DFT results

formula & symmetry & system & theory & remark & surface energy σ [J/m²] \\
\hline
cubic SiPF₇(221) & No. 198 & - & r2SCAN+rVV10 & - & 0.11 \\
monoclinic CsNdCuTe₃(010) & No. 11 & - & r2SCAN+rVV10 & perhaps lowered by a distortion & 0.40 \\
PbAs2O6 & P-31m & (11-22) surface & DFT-r2SCAN & - & 0.56 \\
monoclinic Mg₈CuAg₇Sb₈(021) & No. 5 & - & r2SCAN+rVV10 & may be polar & 0.79 \\